DFT results

## Ni3Co/HfSiO4
r2SCAN results
remark: a learned potential made the glass; this method failed a lab check: effective work function on HfO₂
effective workfunction Φ_eff: 4.508 eV

## Ag(111) on top of β-gallia-structured Ga2O3(100)
r2SCAN+rVV10 results
remark: this method failed a lab check: a work of adhesion's change between two substrates
separation work: 0.69 J/m^2
work of adhesion W_ad (at most 2γ_metal): 0.69 J/m^2
wetting angle: 116 °

## β-Ga1.5In0.5O3/β-In0.5Al0.5GaO3 heterojunction, coherently strained to (010)-oriented β-Ga1.5In0.5O3
a dielectric-dependent hybrid + spin-orbit coupling results
conduction band step from β-Ga1.5In0.5O3 to β-In0.5Al0.5GaO3: 0.371 eV
calculated bandgap of β-Ga1.5In0.5O3: 4.401 eV
calculated bandgap of β-In0.5Al0.5GaO3: 4.656 eV

## Y3Ga/HfO2
r2SCAN results
remark: a learned potential made the glass; this method failed a lab check: effective work function on HfO₂
effective workfunction Φ_eff: 3.217 eV

## cubic Sc3InN(111)/trigonal SrMg2Bi2(0001) Schottky contact
r2SCAN+rVV10 with HSE06 band edges results
remark: this method failed a lab check: a barrier's change between two metals on one substrate
E_c − E_F at the interface: 0.46 eV

## cubic Ge(110) covered by cubic ZnSe(110)
r2SCAN+rVV10 with dielectric-dependent hybrid r2SCAN band edges results
valence band step from Ge to ZnSe: -1.74 eV
experiment: the interface of Ge with ZnSe: valence band offset = 1.52 eV (Ge's edge is the higher)

## I4/mmm TiAl3(001) on Fm-3m NiO(100)
r2SCAN+rVV10 results
remark: this method failed a lab check: work of separation
ideal work of separation (W_sep): 2.43 J/m^2

## amorphous-SiO2/mostly crystalline HfO2 interface with an oxide layer of P and In in a 75:25 ratio
r2SCAN with HSE06's opening results
remark: a learned potential made the glass
calculated electronic band gap of the slab model: 4.467 eV

## tetragonal Ba2OTe(001) on a cubic CaF2(110) substrate
r2SCAN+rVV10 results
ideal work of separation (W_sep): 0.37 J/m^2
shortest nearest-neighbor distance across the interface: 2.80 Å
interfacial dipole: 0.53 eV

## R-3m PtCoO2(0001) on P63/mmc Zr(0001)
r2SCAN+rVV10 results
ideal work of separation (W_sep): 7.15 J/m^2
shortest nearest-neighbor distance across the interface: 2.50 Å
contact potential: 0.93 eV

## β-Ga2O3/β-In0.25Ga1.75O3 on β-In0.25Ga1.75O3(−201)
a dielectric-dependent hybrid + spin-orbit coupling results
conduction band step from β-Ga2O3 to β-In0.25Ga1.75O3: 0.011 eV
calculated bandgap of β-Ga2O3: 4.803 eV
calculated bandgap of β-In0.25Ga1.75O3: 4.757 eV

## orthorhombic CuTe(001) on a hexagonal TaB2(10-11) substrate
r2SCAN+rVV10 results
ideal work of separation (W_sep): 0.67 J/m^2
shortest nearest-neighbor distance across the interface: 2.38 Å
contact potential: 0.23 eV

## cubic LaCd(100) on a stannite Cu2CdSnTe4(001) substrate
r2SCAN+rVV10 results
remark: this method failed a lab check: work of separation
ideal work of separation (W_sep): 2.43 J/m^2

## ErSi on Si(001), with segregated Sb
r2SCAN results
interfacial energy σ: 0.95 J/m^2

## cubic BeS(100) covered by cubic BAs(100), coincidence cell 3
r2SCAN+rVV10 results
remark: this method missed its lab check
valence band step from BeS to BAs: 2.88 eV
conduction band step from BeS to BAs: 0.62 eV

## Fm-3m CdO(100) on F-43m GaN(110)
r2SCAN+rVV10 with HSE06 band edges results
valence band step from GaN to CdO: -0.53 eV
conduction band step from GaN to CdO: -2.66 eV

## Cr(110) on top of 4H-structured SiC(11−20)
r2SCAN+rVV10 results
remark: this method failed its lab check
separation work: 3.93 J/m^2
work of adhesion W_ad (at most 2γ_metal): 3.93 J/m^2
wetting angle: 75 °

## cubic CsAu(110) covered by hexagonal ScAl3C3(0001)
r2SCAN+rVV10 with HSE06 band edges results
valence band step from CsAu to ScAl3C3: 0.98 eV
conduction band step from CsAu to ScAl3C3: 0.64 eV

## In(101) on top of Sr-ended SrHfO3(101)
r2SCAN+rVV10 results
remark: this method failed a lab check: a work of adhesion's change between two substrates
separation work: 0.77 J/m^2
work of adhesion W_ad (at most 2γ_metal): 0.77 J/m^2
wetting angle: 61 °

## RuAl(110) on top of LaScO3(100)
r2SCAN+rVV10 results
interfacial spacing d: 1.44 Å

## cubic GaP(110) covered by cubic ZnS(110)
r2SCAN+rVV10 results
remark: this method missed its lab check
conduction band step from GaP to ZnS: 0.05 eV

## P212121 Ag2SiO3(001) on Fm-3m Mg2Sn(110)
r2SCAN+rVV10 with HSE06 band edges results
valence band step from Mg2Sn to Ag2SiO3: -2.00 eV
conduction band step from Mg2Sn to Ag2SiO3: -0.02 eV

## monolayer phosphorene on WSi2(110)
r2SCAN+rVV10 results
unrelaxed interfacial cleavage energy: 1.864 J/m^2
height of the monolayer above the substrate surface: 2.468 Å
contact work function: 4.273 eV
shift of the vacuum level caused by the 2D overlayer: 0.275 eV

## rhombohedral LaAlO3(01-12) on a tetragonal TiAl(001) substrate, which rearranged
r2SCAN+rVV10 results
remark: this method missed its lab check
out-of-plane static dielectric constant of the film material (bulk value): 25.7
high-frequency relative permittivity ε_∞ of the film's bulk crystal along the interface normal: 4.44